Within HSEsol, vanadium incorporated on the tantalum sublattice in GaTa2C MAX phase (P63/mmc) (substituted fraction x = 1/16) is found to have a density of states within about 0.4 eV of the Fermi level of 0.291 states/eV per atom.
Within DFT-HSE06, a (0 1 0)-oriented orthorhombic Cu2BaTe2 surface (Pnma) (t_film = 8.8 Å) is found to have a mean distance to the nearest neighbour of 2.746 Å, a distance between the film's outermost nuclei of 7.358 Å and a shortest distance between two atoms of 2.593 Å.
Within DFT-PBEsol, the (101) surface of CuAl5 (P4/mmm) (10.9 Å film) (remark: doubtful) is found to have a density of states within about 0.2 eV of the Fermi level of 0.368 states/eV per atom.
Within DFT-r2SCAN, orthorhombic Ir4W3V (Imm2) is found to have a formation energy of -0.25 eV per atom.
a (11-20)-oriented hexagonal Au2Sr2PAs surface (P-6m2) (t_film = 4.4 Å) was studied in optB88-vdW, where its electron affinity equals 3.21 eV.
ZrFe4P2 (P42/mnm) was studied in DFT-r2SCAN, where its lattice constant a equals 7.024 Å and its lattice constant c equals 3.633 Å.
Within DFT-PBEsol, a (1 0 0)-oriented tetragonal AuAgRb2H6 surface (I4/mmm) (t_film = 8.7 Å) is found to have a calculated band gap of 2.12 eV.
Within HISS, the (110) surface of Ta2NbMo3 (P4/mmm) (4.5 Å film) (remark: doubtful: it includes the strain energy of another functional's geometry) is found to have a surface energy of 3.17 J/m².